{"compound": "Ga₂Ag₄La(041) slab", "space_group": "Cmmm, no. 65", "method": "r2SCAN", "surface energy [J/m²]": 1.0}
{"compound": "Ca3Ag4Al7", "space_group": "C2/m", "system": "(20-3) surface", "method": "r2SCAN", "surface energy [J/m²]": 1.0}
{"compound": "CdTi(001) slab", "space_group": "P4/nmm, no. 129", "method": "r2SCAN", "surface energy [J/m²]": 0.9}
{"compound": "Zr₂Y₃N₄(011̄4) slab", "space_group": "P3̄m1, no. 164", "method": "PBEsol", "surface energy [J/m²]": 1.3}
{"compound": "Au₂Ca₅(111̄) slab", "space_group": "C2/c, no. 15", "method": "r2SCAN+rVV10", "surface energy [J/m²]": 0.7}
{"compound": "Ag₂BaGeS₄(211) slab", "space_group": "I4̄2m, no. 121", "method": "r2SCAN", "surface energy [J/m²]": 0.5}
{"compound": "TaYN₂(112) slab", "space_group": "Pnma, no. 62", "method": "r2SCAN", "surface energy [J/m²]": 1.7}
{"compound": "Rb2S3", "space_group": "Cmc21", "system": "(110) surface", "method": "r2SCAN+rVV10", "surface energy [J/m²]": 0.3}
{"compound": "Sr6SnO8", "space_group": "Fm-3m", "system": "(111) surface", "method": "r2SCAN", "surface energy [J/m²]": 1.3}
{"compound": "TaFeMn₂O₆(101̄4) slab", "space_group": "R3, no. 146", "method": "r2SCAN", "surface energy [J/m²]": 1.0}
{"compound": "Ag₃Pt(221) slab", "space_group": "Pm3̄m, no. 221", "method": "r2SCAN", "surface energy [J/m²]": 1.2}
{"compound": "Hf₅Sc₃N₈(011̄2) slab", "space_group": "R3̄m, no. 166", "method": "r2SCAN", "surface energy [J/m²]": 1.6}